Task: estimate the BLYP result for orthorhombic LaFeO3 [Pnma] (remark: in its own antiferromagnetic order).
Answer: net magnetization 0.00 Bohr magnetons per atom
Experimentally, it has a saturation moment per atom of 0.0088 μB (orthorhombic perovskite, single crystal, in a saturating field, weak ferromagnetic moment of canted antiferromagnet).

Task: estimate the r2SCAN meta-GGA result for B1 caesium fluoride (geometry from r2SCAN plus rVV10 nonlocal correlation).
Answer: electronic dielectric constant 2.31
As measured, CsF (Fm-3m) has an electronic permittivity of 2.17 (low temperature).

Task: estimate the vdW-DF-cx result for SrBi2O6 [P-31m].
Answer: E_f -1.45 eV atom⁻¹

Task: estimate the r²SCAN+rVV10 result for lithium trihydrogen selenite [Pc].
Answer: a-axis lattice constant 5.388 Å, cell parameter along the b axis 7.812 Å, c-axis lattice parameter 7.058 Å and unit cell parameter beta 122.49 °